Simulation summary

Cu5TeS4 in P-3m1 | r2SCAN+rVV10 | density 5.33 g/cm³ | energy above competing phases 15 meV/atom | cohesive energy 3.78 eV/atom | states at Fermi level 0.52 per eV per atom
Na2FeMoO4 in P2/m | r2SCAN+U | bulk modulus 117 GPa
B1 strontium oxide | diffusion Monte Carlo on cohesion (with LDA's fixed nodes) | cohesive energy by diffusion Monte Carlo 5.23 eV per atom; vs lab value: cohesive energy 5.2 eV per atom (atomization enthalpy at 298 K, from measured heats, thermochemical cycle)
Be3SiB2 in Pn-3m | r²SCAN | net moment 0.00 μB/atom
Gd2NF3 in Ibam | r²SCAN | volume 15.5 Å³/atom
TaScO3S in P21/c | r2SCAN+rVV10 | density 7.02 g/cm³ | energy above competing phases 28 meV/atom | cohesive energy 7.04 eV/atom
CsRbK4P2 in R-3m, (10-11) surface | r²SCAN | surface energy 0.29 J/m2
Fe2ZnGeN4 in Pc | r²SCAN | density 5.59 g/cm³ | energy above competing phases 52 meV/atom | cohesive energy 4.42 eV/atom